Calculated properties

Crystal; Symmetry; Case; Theory; Remark; Result
gas-phase reaction [In(OEt)]2 → 2 In(OEt); -; -; PBE0-D3(BJ); not checked against measurements; "dissociation enthalpy ΔH at 298 K 149.1 kJ/mol; entropy of reaction at 298 K and 1 bar 182 J/(mol K)"
a-InGaZnO4 (cooling rate 3 K/ps); -; "Ga atom (bonded to 5 O; 3.85 Å from the defect) at an O vacancy holding one H (charge -1; as H on metal; the missing O was bonded to 3 In; nearest metals In at 1.6 Å, In at 2.1 Å, In at 2.2 Å, Ga at 2.9 Å and Ga at 3.5 Å)"; LAK on r2SCAN geometries; "such values missed their lab check; a learned potential made the glass; metals trap two of the electrons, and in HSE06 such forms are almost never as stable as charge +1"; ⁷¹Ga quadrupolar coupling constant C_Q 5.5 MHz
GaN:Te (P63mc, [Te] = 1.2×10²¹ cm⁻³, 2.78% of N sites); -; periodic array of neutral dopants, at the undoped r2SCAN lattice, no spin-orbit coupling; LAK on r2SCAN geometries; the same calculation in HSE06 missed its lab check; "m*_opt ∥ c (undoped host, rigid bands, same n) 0.427 mₑ; in-plane (⊥ c) electron optical mass for the rigid-band host at equal carrier concentration 0.478 mₑ"
H substituting for O at the 180° domain wall on (21-30) in wurtzite ZnO; -; an IDB* with a kink every 2½ cells, whose step moves those kinks, charge +1, one defect per 89 Å² of wall; HSE06 on r2SCAN+rVV10 geometries; "not checked against measurements; uncorrected for its images' field, which can attract the wall"; "ΔE‡ of the domain-wall step through the defect, easier direction 0.305 eV; domain-wall step barrier through the defect, harder direction 0.305 eV; maximum cumulative energy rise as the domain wall passes the defect, easier direction 0.716 eV; maximum cumulative energy rise as the domain wall passes the defect, harder direction 0.742 eV"
LiMgPdSn; F-43m; r2SCAN structure; r2SCAN; -; ρ₀ × λ, isotropic constant electron mean free path 12.0 ×10⁻¹⁶ Ω m²
rhombohedral MoS2; -; Mg_Mo center; r2SCAN+rVV10; -; "Q_Bader(Mg), q = 0 1.69 e; Q_Bader(Mg), q = -1 1.69 e; Q_Bader(Mg), q = -2 1.69 e"
gas-phase reaction Mo(acac)3 + H2 → MoH(acac)2 + Hacac; -; acac: acetylacetonato; transition-state theory on PBE0-D3(BJ); "not checked against measurements; the saddle lies below the separated products; oxidative addition wasn't searched"; "log10 of the rate per molecule in s⁻¹ at a co-reactant partial pressure of 100 Pa and 200 °C -9.1; log10 of the rate per molecule in s⁻¹ at a co-reactant partial pressure of 100 Pa and 300 °C -6.8; log10 of the rate per molecule in s⁻¹ at a co-reactant partial pressure of 100 Pa and 400 °C -5.1"
Si3Ge (P-4m2) with Al on 2.08% of the Ge sites (2.5×10²⁰ cm⁻³); -; ordered alloy, periodic array of neutral dopants, at the undoped r2SCAN lattice, no spin-orbit coupling; LAK on r2SCAN geometries; not checked against measurements; "energy of the conduction valley at 0.33 of the way from Γ to Z relative to the band edge (undoped host) 0.156 eV; change on doping in the energy of the conduction valley at 0.33 of the way from Γ to Z relative to the band edge -0.011 eV"
gas-phase dissociation BH(OiPr) → B(OiPr) + H; -; -; r2SCAN-D4//ωB97X-D3(BJ); not checked against measurements; ΔE_diss(0 K) 2.62 eV
MgO; Fm-3m; Vac_Mg center, charge +2, spin 2, about D4h symmetry, nucleus: Mg with 6 O at 2.06 to 2.11 Å, 4.74 Å from the atom with the most spin, mean of 2 alike; PBEsol on HSE06 geometries; "HSE06, which gave the structure, may spread the hole too far; not a gapped ground state in this method"; "e²qQ/h for ²⁵Mg -1.79 MHz; atomic spin population (Voronoi partitioning) 0.004 electrons"
clean (110) surface of tungsten; -; "reaction HfCp(OMe)3 → C8H13HfO3* + H* (by C-H scission; HfCp(OMe)3 = (cyclopentadienyl)trimethoxohafnium) at a full inhibitor layer of butanethiol (bound by BuSH → C4H9* + S* + ½ H2; 2.7 per nm²), less one molecule per cell,, 1.48 nm² cell, gas at 10 Pa"; transition-state theory on rev-vdW-DF2//r2SCAN+rVV10; "not checked against measurements; with estimated vibrations"; "log10 of the surface reaction rate constant relative to the adsorbed state, k in s⁻¹, T = 250 °C 9.3; log10 of the backward rate constant (s⁻¹) at 250 °C 0.2; lg of the reactive collision probability at the surface at 250 °C -1.6"
electron-attachment-induced cleavage of vapor-phase SiCl2Br2 into neutral SiCl2Br and the atomic bromine anion; -; -; CCSD(T)//ωB97X-D3(BJ); not checked against measurements; thermochemical reaction threshold ΔE(0 K) 0.59 eV
pristine Ru(0001) slab; -; "band of the skeletal bend at B bonded to two F and Ru (mixed with the skeletal bend at Ru bonded to B and 9 Ru; the lower in wavenumber of 2 such; one mode per cell) at the reacting site before the step F* + BF2* → BF3 (earlier: BF3 dissociates at its bond to F), 1.0 nm² cell"; PBEsol; not checked against measurements; out-of-plane IR intensity per cell 0.0 km/mol
gas-phase dissociation MoO2(NEtMe) → MoO2 + NEtMe; -; -; r2SCAN-D4//ωB97X-D3(BJ); not checked against measurements; ΔE_diss(0 K) 3.78 eV
a-In–Ga–Zn–O with cation ratio In:Ga:Zn = 2:1:1; -; "Ga atom (bonded to 5 O; 3.37 Å from the defect) at an O vacancy holding one H (charge -1; as H on metal; the missing O was bonded to 1 Ga and 2 Zn; nearest metals Zn at 1.6 Å, Ga at 1.6 Å, Zn at 2.2 Å, Zn at 2.6 Å and In at 3.3 Å)"; LAK on r2SCAN geometries; "such values missed their lab check; a learned potential made the glass; the structure isn't a minimum in HSE06; it may ionize in a larger cell; metals trap two of the electrons, and in HSE06 such forms are almost never as stable as charge +1"; ⁷¹Ga quadrupolar coupling constant C_Q 14.2 MHz
a-In–Ga–Zn–O with cation ratio In:Ga:Zn = 1:4:1; -; "O atom (bonded to 1 In, 1 Ga and 1 Zn; to 1 In, 1 Ga and 2 Zn without the defect; 3.90 Å from the defect) at interstitial H (charge +1; as a hydroxyl; nearest metals Ga at 2.5 Å, Zn at 2.5 Å, In at 3.0 Å, Ga at 3.4 Å and In at 3.4 Å)"; HSE06 on r2SCAN geometries; "such values missed their lab check; a learned potential made the glass"; ¹⁷O quadrupolar coupling constant C_Q 5.52 MHz